Calculated properties

Within DFT-LDA, Hf substituting for Zr (14-fold site) in Zr6NiTe2 (space group P-62m) (16.7% Hf) is found to have an a-axis length of 7.573 Å, a cell parameter along the c axis of 3.632 Å and a volumetric strain based on volume per atom of -0.646 %.

Cr incorporated on the Fe sublattice in NiFeMn (space group P3m1) (25% Cr substitution) was studied in GGA-PBEsol, where its a-axis length equals 2.435 Å, its cell parameter along the c axis equals 6.003 Å, its average nearest-neighbor distance at the 12-coordinate dopant site equals 2.436 Å and its volumetric strain based on volume per atom equals 0.980 %.

Pb incorporated on the Ga sublattice (site 2 of 3) in Al2Ga3Sb5 (space group Cm) (substituted fraction x = 1/9) was studied in GGA-PBEsol, where its a-axis length equals 7.594 Å, its lattice constant b equals 4.381 Å, its cell parameter along the c axis equals 17.99 Å, its average nearest-neighbor distance at the 4-coordinate dopant site equals 2.925 Å and its volumetric strain based on volume per atom equals 2.719 %.

Within GGA-PBE, Zr3Mg2O8 (space group P63mc) is found to have an a-axis length of 6.400 Å and a cell parameter along the c axis of 9.432 Å.

A substitutional Ag atom in gold (Au) (space group Cmcm) (12.5% Ag-doped, under +0.8% (11-20) epitaxial strain) was studied in GGA-PBE (remark: doubtful), where its a-axis length equals 2.872 Å and its volumetric strain based on volume per atom equals 0.046 %.

Within GGA-PBE, Bi incorporated on the Sn sublattice (site 1 of 3) in SiSn (space group P3m1) (substituted fraction x = 1/12) is found to have an a-axis length of 4.285 Å, a cell parameter along the c axis of 10.66 Å, an average nearest-neighbor distance at the 4-coordinate dopant site of 2.749 Å and a volumetric strain based on volume per atom of 1.438 %.

Fe incorporated on the Mg sublattice in ZnMgSe2 (space group P-4m2) (25% Fe substitution) was studied in GGA-PBE, where its a-axis length equals 4.108 Å, its cell parameter along the c axis equals 5.865 Å, its average nearest-neighbor distance at the 4-coordinate dopant site equals 2.482 Å and its volumetric strain based on volume per atom equals -1.939 %.

Within GGA-PBEsol, GeSiO4 (space group Pmn21) is found to have an a-axis length of 2.785 Å, a lattice constant b of 8.649 Å, a cell parameter along the c axis of 4.301 Å, a mass density of 5.281 g/cm^3, a mean nearest-neighbour distance of 1.814 Å and an average distance from Ge to its 6 nearest neighbors of 1.878 Å.